When Zn2SbTe (space group P-6m2, No. 187) is calculated with GGA-PBEsol, the average DOS within approximately ±0.2 eV of the Fermi level is 0.350 states/eV per atom, the Drude plasma energy ħω_p averaged over directions is 6.067 eV, the intraband plasma energy for polarisation parallel to the basal plane is 6.851 eV, the c-axis Drude plasma frequency is 4.072 eV, the (ρλ)_avg over directions is 13.33 10⁻¹⁶ Ω m² and the (ρλ)_ab is 10.27 10⁻¹⁶ Ω m².

We ran HSE06 hybrid DFT on InGaAl2N3Sb (space group Pm, No. 6) and found that its average DOS within approximately ±0.2 eV of the Fermi level is 0.129 states/eV per atom.